DFT results

Within r2SCAN, MgCdZn2Te4 [I-4m2] is found to have a volume per atom of 25.6 A^3/atom.
BIn3N6Sc2 [P3m1, trigonal] was studied in HSE06, where its calculated VBM–CBM gap equals 1.62 eV.
C2GeMn4Sc2Si [Amm2, orthorhombic] (sheared by +2.25% between the [100] and [001] axes) was studied in LDA, where its density of states within about 0.2 eV of the Fermi energy equals 0.555 states/eV per atom, its spin polarization ratio near the Fermi energy equals 0.92 % and its highest spin magnetic moment among all atomic sites equals 1.678 Bohr magnetons.
intermetallic Y5CoHg4 [P4/mmm, tetragonal] (at p = 2 GPa) was studied in PET-OMat-S (machine-learned potential), where its volume per atom equals 23.8 A^3/atom.
Within PET-OMat-S (machine-learned potential), the strontium ruthenium oxide Sr3RuO6 [C2/m, monoclinic] (-0.5% axial strain in the [100] direction) is found to have a volume per atom of 15.0 A^3/atom.
Within HSE06, Bi2CsNaO12Ti4 [Amm2, orthorhombic] is found to have a volumetric mass density of 5.625 g/cm^3, an average nearest-neighbor distance of 1.960 Å, an a-axis length of 7.612 Å, a lattice parameter b of 7.538 Å, a unit cell dimension c of 9.850 Å and a Cs-site bond length averaged over the 12 nearest neighbours of 3.057 Å.
Within PBEsol, GeN4SiSn2 [I-42m, tetragonal] is found to have a volume per atom of 13.4 A^3/atom.
intermetallic NbAu [P4/mmm, tetragonal] (+2% isotropic strain within the (001) plane) was studied in v2-sregTM, where its density of states within about 0.2 eV of the Fermi energy equals 0.790 states/eV per atom and its mean Fermi velocity ⟨vF⟩ equals 5.292 10⁵ m/s.
Within HSE06, Sc2Te3 [Fddd] (at 0.5 GPa) is found to have a calculated VBM–CBM gap of 0.61 eV.
HfMgO7Si2 [C2, monoclinic] was studied in SevenNet-0 (machine-learned potential), where its bulk modulus B equals 141 GPa.
Within PBEsol+DMFT, MoZr2N [Immm] is found to have a calculated VBM–CBM gap of 0.00 eV.
Within optPBE-vdW, infinite-layer YNiO2 [P4/mmm] (remark: doubtful) is found to have a net magnetic moment μ of 0.05 μB/atom.